DFT results

amorphous InGaZnO4 with 6.9 OH per nm², surface Ga atom (bonded to 4 O, and to F of the adsorbate; 1.8 Å below the adsorbate-free surface's top heavy atom) beside reacted NF3 (split into FNO (with O from the slab, with no bond to the surface), F (on Ga and Zn) and F (on Ga)), coverage 0.86 per nm²; r²SCAN+rVV10 (remark: one small patch, and a learned potential made the glass; the surface is metastable, as it has a lower form; other products may be lower); shortest Ga–O bond length 1.90 Å; Ga-O bond length (max) 1.94 Å; Ga–F(ads) bond length 1.97 Å